First-principles data

With r2SCAN, we obtain for AgRuO4F (space group C2/m) a nearest neighbours (Ru–O) of 1.69 Å and a nearest neighbours (Ag–F) of 2.17 Å.
With r2SCAN+rVV10, we obtain for LiSrHoSe$_3$ (space group #12) a nearest neighbours (Li–Se) of 2.59 Å, a nearest neighbours (Ho–Se) of 2.81 Å and a nearest neighbours (Sr–Se) of 3.07 Å.
Calculations on KNa2Ag3P2 (space group R-3m) with r2SCAN yield a nearest neighbours (Ag–P) of 2.46 Å, a nearest neighbours (Na–P) of 2.93 Å and a nearest neighbours (K–Na) of 3.58 Å.
Calculations on Hg3S2ICl (space group C2/m) with r2SCAN+rVV10 yield a nearest neighbours (Hg–S) of 2.42 Å, a nearest neighbours (Hg–Cl) of 2.79 Å and a nearest neighbours (Hg–I) of 3.03 Å.